Computed values

Q: What does r²SCAN give for MgRhSn₄ (I4/mcm)?
A: The states at the Fermi level per eV per atom of its element (Rh 4d) is 0.67, the states at the Fermi level per eV per atom of its element (Sn 5s) is 0.14 and the states at the Fermi level per eV per atom of its element (Sn 5p) is 0.30.

Q: What does r²SCAN give for Rh₂GaP (P2₁/c)?
A: The states at the Fermi level per eV per atom of its element (Rh 4d) is 0.36, the states at the Fermi level per eV per atom of its element (Ga 4s) is 0.044, the states at the Fermi level per eV per atom of its element (Ga 4p) is 0.27 and the states at the Fermi level per eV per atom of its element (P 3p) is 0.22.

Q: What does r²SCAN give for Y6AgZn3 (P21/m)?
A: The states at the Fermi level per eV per atom of its element (Y 4d) is 1.00, the states at the Fermi level per eV per atom of its element (Ag 4d) is 0.043 and the states at the Fermi level per eV per atom of its element (Zn 3d) is 0.016.

Q: What does r²SCAN give for TiVGaC (P6̄m2)?
A: The states at the Fermi level per eV per atom of its element (Ti 3d) is 0.74, the states at the Fermi level per eV per atom of its element (V 3d) is 0.89, the states at the Fermi level per eV per atom of its element (Ga 4s) is 0.009, the states at the Fermi level per eV per atom of its element (Ga 4p) is 0.13 and the states at the Fermi level per eV per atom of its element (C 2p) is 0.031.

Task: estimate the r²SCAN result for CaRh3GaSn (P-6m2).
Answer: states at the Fermi level per eV per atom of its element (Ca 3d) 0.18, states at the Fermi level per eV per atom of its element (Rh 4d) 0.61, states at the Fermi level per eV per atom of its element (Ga 4s) 0.036, states at the Fermi level per eV per atom of its element (Ga 4p) 0.38, states at the Fermi level per eV per atom of its element (Sn 5s) 0.054 and states at the Fermi level per eV per atom of its element (Sn 5p) 0.41

Task: estimate the r²SCAN result for SrIrSi (Cmce).
Answer: states at the Fermi level per eV per atom of its element (Sr 4d) 0.21, states at the Fermi level per eV per atom of its element (Ir 5d) 0.23 and states at the Fermi level per eV per atom of its element (Si 3p) 0.26

Q: What does r²SCAN give for MgRhAs (P4/nmm)?
A: The states at the Fermi level per eV per atom of its element (Rh 4d) is 0.80, the states at the Fermi level per eV per atom of its element (As 4s) is 0.028 and the states at the Fermi level per eV per atom of its element (As 4p) is 0.46.

Q: What does r²SCAN give for La₆ZnGe (I4/mmm)?
A: The states at the Fermi level per eV per atom of its element (La 5d) is 0.77, the states at the Fermi level per eV per atom of its element (La 4f) is 0.092, the states at the Fermi level per eV per atom of its element (Zn 3d) is 0.005, the states at the Fermi level per eV per atom of its element (Ge 4s) is 0.022 and the states at the Fermi level per eV per atom of its element (Ge 4p) is 0.29.

Task: estimate the r²SCAN result for Mn₅S₆ (P3̄1c).
Answer: states at the Fermi level per eV per atom of its element (Mn 3d) 0.25 and states at the Fermi level per eV per atom of its element (S 3p) 0.30

Q: What does r²SCAN give for Lu₃Pt₄ (R3̄)?
A: The states at the Fermi level per eV per atom of its element (Lu 5d) is 0.34, the states at the Fermi level per eV per atom of its element (Lu 4f) is 0.002 and the states at the Fermi level per eV per atom of its element (Pt 5d) is 0.12.

Task: estimate the r²SCAN result for Cr₂NiPd₆ (Fmmm).
Answer: states at the Fermi level per eV per atom of its element (Cr 3d) 1.03, states at the Fermi level per eV per atom of its element (Ni 3d) 1.29 and states at the Fermi level per eV per atom of its element (Pd 4d) 0.62

Q: What does r²SCAN give for YTaGe (I4/mmm)?
A: The states at the Fermi level per eV per atom of its element (Y 4d) is 0.52, the states at the Fermi level per eV per atom of its element (Ta 5d) is 0.74, the states at the Fermi level per eV per atom of its element (Ge 4s) is 0.007 and the states at the Fermi level per eV per atom of its element (Ge 4p) is 0.19.

Q: What does r²SCAN give for Ca2MnZn3Ge4 (P-4m2)?
A: The states at the Fermi level per eV per atom of its element (Ca 3d) is 0.11, the states at the Fermi level per eV per atom of its element (Mn 3d) is 0.14, the states at the Fermi level per eV per atom of its element (Zn 3d) is 0.008, the states at the Fermi level per eV per atom of its element (Ge 4s) is 0.027 and the states at the Fermi level per eV per atom of its element (Ge 4p) is 0.19.

Task: estimate the r²SCAN result for Y₃Fe₂Ge₃ (Cmcm).
Answer: states at the Fermi level per eV per atom of its element (Y 4d) 0.46, states at the Fermi level per eV per atom of its element (Fe 3d) 0.84, states at the Fermi level per eV per atom of its element (Ge 4s) 0.014 and states at the Fermi level per eV per atom of its element (Ge 4p) 0.11

Q: What does r²SCAN give for Pd₂Au₅In (Pbam)?
A: The states at the Fermi level per eV per atom of its element (Pd 4d) is 0.24, the states at the Fermi level per eV per atom of its element (Au 5d) is 0.064, the states at the Fermi level per eV per atom of its element (In 5s) is 0.11 and the states at the Fermi level per eV per atom of its element (In 5p) is 0.34.

Task: estimate the r²SCAN result for Ba₄SnGe (C2/c).
Answer: states at the Fermi level per eV per atom of its element (Ba 5d) 0.30, states at the Fermi level per eV per atom of its element (Sn 5s) 0.011, states at the Fermi level per eV per atom of its element (Sn 5p) 0.25, states at the Fermi level per eV per atom of its element (Ge 4s) 0.010 and states at the Fermi level per eV per atom of its element (Ge 4p) 0.35

Task: estimate the r²SCAN result for NbMnAs (Pnma).
Answer: states at the Fermi level per eV per atom of its element (Nb 4d) 0.72, states at the Fermi level per eV per atom of its element (Mn 3d) 0.49, states at the Fermi level per eV per atom of its element (As 4s) 0.013 and states at the Fermi level per eV per atom of its element (As 4p) 0.076

Q: What does r²SCAN give for MgZn₃Al₂ (C2/c)?
A: The states at the Fermi level per eV per atom of its element (Zn 3d) is 0.011 and the states at the Fermi level per eV per atom of its element (Al 3p) is 0.35.

Task: estimate the r²SCAN result for Ba₂Pd₄ZnSn₃ (P4̄m2).
Answer: states at the Fermi level per eV per atom of its element (Ba 5d) 0.60, states at the Fermi level per eV per atom of its element (Pd 4d) 0.25, states at the Fermi level per eV per atom of its element (Zn 3d) 0.007, states at the Fermi level per eV per atom of its element (Sn 5s) 0.041 and states at the Fermi level per eV per atom of its element (Sn 5p) 0.80

Q: What does r²SCAN give for WAlGe (F222)?
A: The states at the Fermi level per eV per atom of its element (W 5d) is 1.01, the states at the Fermi level per eV per atom of its element (Al 3p) is 0.088, the states at the Fermi level per eV per atom of its element (Ge 4s) is 0.015 and the states at the Fermi level per eV per atom of its element (Ge 4p) is 0.11.

Task: estimate the r²SCAN result for LaScAu4Zn2 (R-3m).
Answer: states at the Fermi level per eV per atom of its element (La 5d) 1.17, states at the Fermi level per eV per atom of its element (La 4f) 0.12, states at the Fermi level per eV per atom of its element (Sc 3d) 1.09, states at the Fermi level per eV per atom of its element (Au 5d) 0.070 and states at the Fermi level per eV per atom of its element (Zn 3d) 0.007

Q: What does r²SCAN give for AgZn₄Ga₄ (I4/mmm)?
A: The states at the Fermi level per eV per atom of its element (Ag 4d) is 0.056, the states at the Fermi level per eV per atom of its element (Zn 3d) is 0.008, the states at the Fermi level per eV per atom of its element (Ga 4s) is 0.12 and the states at the Fermi level per eV per atom of its element (Ga 4p) is 0.28.

Task: estimate the r²SCAN result for CsPb2F7 (Cmmm).
Answer: states at the Fermi level per eV per atom of its element (Pb 6s) 0.52, states at the Fermi level per eV per atom of its element (Pb 6p) 0.031 and states at the Fermi level per eV per atom of its element (F 2p) 0.17

Task: estimate the r²SCAN+rVV10 result for CaIn₃Bi₂ (C2/c).
Answer: states at the Fermi level per eV per atom of its element (Ca 3d) 0.22, states at the Fermi level per eV per atom of its element (In 5s) 0.088, states at the Fermi level per eV per atom of its element (In 5p) 0.23, states at the Fermi level per eV per atom of its element (Bi 6s) 0.039 and states at the Fermi level per eV per atom of its element (Bi 6p) 0.30

Task: estimate the r²SCAN result for Ti₄TaC₅ (I4/m).
Answer: states at the Fermi level per eV per atom of its element (Ti 3d) 0.26, states at the Fermi level per eV per atom of its element (Ta 5d) 0.22 and states at the Fermi level per eV per atom of its element (C 2p) 0.13

Q: What does r²SCAN give for Cu₃Al (P4/mmm)?
A: The states at the Fermi level per eV per atom of its element (Cu 3d) is 0.090 and the states at the Fermi level per eV per atom of its element (Al 3p) is 0.30.

Q: What does r²SCAN give for HfTaFe₄ (F4̄3m)?
A: The states at the Fermi level per eV per atom of its element (Hf 5d) is 0.45, the states at the Fermi level per eV per atom of its element (Ta 5d) is 0.78 and the states at the Fermi level per eV per atom of its element (Fe 3d) is 0.45.

Q: What does r²SCAN give for Ta₇Nb₂Rh₂ (P1̄)?
A: The states at the Fermi level per eV per atom of its element (Ta 5d) is 0.67, the states at the Fermi level per eV per atom of its element (Nb 4d) is 0.62 and the states at the Fermi level per eV per atom of its element (Rh 4d) is 0.59.

Q: What does r²SCAN give for La₂Au₄Zn₅ (Fmmm)?
A: The states at the Fermi level per eV per atom of its element (La 5d) is 0.89, the states at the Fermi level per eV per atom of its element (La 4f) is 0.12, the states at the Fermi level per eV per atom of its element (Au 5d) is 0.052 and the states at the Fermi level per eV per atom of its element (Zn 3d) is 0.006.

Task: estimate the r²SCAN result for LaYSeS (R3m).
Answer: states at the Fermi level per eV per atom of its element (La 5d) 0.71, states at the Fermi level per eV per atom of its element (La 4f) 0.16, states at the Fermi level per eV per atom of its element (Y 4d) 0.52, states at the Fermi level per eV per atom of its element (Se 4p) 0.060 and states at the Fermi level per eV per atom of its element (S 3p) 0.046

Q: What does r²SCAN give for V₅Ru₆Ga (Cmmm)?
A: The states at the Fermi level per eV per atom of its element (V 3d) is 1.13, the states at the Fermi level per eV per atom of its element (Ru 4d) is 0.39, the states at the Fermi level per eV per atom of its element (Ga 4s) is 0.019 and the states at the Fermi level per eV per atom of its element (Ga 4p) is 0.085.

Task: estimate the r²SCAN result for Sr₂Au₆Sn₃ (P6̄2m).
Answer: states at the Fermi level per eV per atom of its element (Sr 4d) 0.40, states at the Fermi level per eV per atom of its element (Au 5d) 0.098, states at the Fermi level per eV per atom of its element (Sn 5s) 0.050 and states at the Fermi level per eV per atom of its element (Sn 5p) 0.58